First-principles data

Within r²SCAN+rVV10, a surface Co atom (bonded to 9 Co, and to S of the adsorbate; level with the adsorbate-free surface's top heavy atom) beside reacted MeSO3H (split into CH3O2S (on Co) and OH (on Co)) on bare Co(0001) slab (coverage 1.19 × 10¹⁴ cm⁻²) (remark: other products may be lower) is found to have a shortest Co–Co bond length of 2.36 Å, a longest Co-Co bond distance of 2.61 Å and a Co(surface)-S(adsorbate) bond distance of 2.11 Å.